1. HgSiN2 [I-42d], on the lattice of CdSiN2: hybrid DFT (HSE06) computed E_g 1.80 eV
2. orthorhombic Ti3W [Cmcm]: DFT (r2SCAN) density of states N(E) averaged over approximately E_F ± 0.2 eV 1.408 states/eV per atom
3. BaYSe2F [P4/mmm], -2% biaxial strain in the (001) plane: BEEF-vdW volume per atom 27.0 Å³ per atom
4. tetragonal ScPS [P4/nmm], at the lattice parameters of ScAsS: hybrid DFT (HSE06) (remark: doubtful) softest optical mode frequency at q = 0 (negative if unstable) -564.0 cm-1
5. La2Cr4SiGe3C2 [I4mm]: MN15-L density of states N(E) averaged over approximately E_F ± 0.4 eV 0.495 states/eV per atom, DOS spin polarization near E_F 62.76 %, maximum atom-resolved spin moment 2.722 Bohr magnetons
6. rhombohedral InSe, +4.5% shear, axes [1-100] and [0001]: DFT (r2SCAN) computed E_g 0.87 eV [experimental value: unstrained InSe (γ, R3m): band gap 1.25 eV (single crystal, 298 K, PL peak energy, exfoliated multilayer flake about 20 nm thick, photoluminescence)]
7. ZB InP, -2% (110) biaxial strain: DFT (r2SCAN) computed min. direct gap 1.058 eV [experimental value: unstrained InP (F-43m): band gap 1.35 eV (300 K)]
8. orthorhombic LaAuOS [Cmme]: DFT (r2SCAN) volume per atom 19.5 Å³ per atom
9. rhombohedral Bi2Te3 [R-3m], 4.5 GPa: r²SCAN+D3(BJ) relative change in volume ΔV/V_0 -9.859 %
10. tetragonal KAgAlGaS4 [I-4]: GW (G₀W₀@PBEsol) computed E_g 2.54 eV
11. monoclinic Zn2Cd2SSe2Te [Cm]: DFT (PBEsol) hole effective mass (harmonic mean over directions) 0.188 m₀, G_H 20.66 GPa, Hill-averaged Young's modulus 55.20 GPa, highest Γ-point phonon frequency of the simulation cell 289.2 cm-1, mixing energy relative to Zn4SSe2Te and Cd4SSe2Te in the Cm structure 14.23 meV per atom, Voigt-Reuss-Hill Poisson ratio ν_VRH 0.336
12. rhombohedral BaTiO3 [R3m]: DFT (PBEsol) (remark: doubtful: two programs disagree under PBEsol) total (electronic + ionic) dielectric constant 56.9 [experimental value: static permittivity 500 (trigonal perovskite, 173 to 203 K, approximate, below 100 MHz)]
13. tetragonal AgInSiSe4 [I-4]: DFT (PBEsol) (remark: without LO-TO splitting) highest phonon wavenumber at q = 0 (without LO–TO splitting) 407 cm-1
14. orthorhombic PtCuPS2 [Cmc2_1]: DFT (r2SCAN) E_f -0.56 eV atom⁻¹
15. VTiSi2C4 [P3m1]: DFT (PBEsol) C44 30.94 GPa, Voigt-Reuss-Hill Poisson ratio ν_VRH 0.344, longitudinal sound velocity v_l (polycrystalline) 8.895 km s⁻¹, transverse sound velocity v_t of the polycrystalline aggregate 4.340 km s⁻¹, θ_D from the mean sound velocity 649.5 K
16. BaSiF6 [R-3m], +3% uniaxial strain along [0001]: DFT (PBEsol) computed min. direct gap 7.510 eV
17. tetragonal BaHgAsH [P4/nmm], -0.5% (001) biaxial strain: DFT-LDA volume per atom 20.9 Å³ per atom
18. tetragonal VPd2Au [P4/mmm], +1.5% axial strain along [100] at fixed cross-section: hybrid DFT (HSE06) density of states N(E) averaged over approximately E_F ± 0.2 eV 0.691 states/eV per atom, average v_F 4.612 10⁵ m/s, strain energy per atom 2.169 meV per atom, σ_uniaxial (tensile > 0) 3.414 GPa
19. rhombohedral Zr2PdN [R3m], at the lattice parameters of Ti2PdN: r²SCAN+rVV10 density of states N(E) averaged over approximately E_F ± 0.2 eV 0.398 states/eV per atom, average v_F 4.301 10⁵ m/s
20. rhombohedral Cd4BeS4Se [R3m]: DFT (PBEsol) softest optical mode frequency at q = 0 (negative if unstable) 25.68 cm-1
21. orthorhombic LaBr2I [Cmcm]: HISS (remark: doubtful: it relaxed to a cell whose proportions differ from the given one's by over 8%) average electron effective mass 1.06 m₀
22. hexagonal HfTiAg4Al2 [P-6m2]: DFT (PBEsol) density of states N(E) averaged over approximately E_F ± 0.2 eV 0.484 states/eV per atom, G_H 51.94 GPa, Hill-averaged Young's modulus 137.1 GPa, C11 197.5 GPa, C12 106.0 GPa, C13 76.51 GPa
23. tetragonal KGaSnS4 [I-4], +1.5% (001) biaxial strain: CAM-B3LYP computed min. direct gap 6.103 eV [experimental value: unstrained KGaSnS4 (cubic, Pa-3): band gap 2.1 eV]
24. monoclinic Au2GeS3 [Cc]: hybrid DFT (HSE06) volume per atom 24.1 Å³ per atom